When Ti₃NbN₄ (I4/mmm) is calculated with DFT (PBE), the lattice constant a is 4.297 Å, the lattice constant c is 8.588 Å, the density is 6.126 g/cm³, the mean distance to the nearest neighbour is 2.132 Å, the shortest distance from Ti to its first shell of neighbours is 2.107 Å and the longest distance from Ti to its first shell of neighbours is 2.149 Å.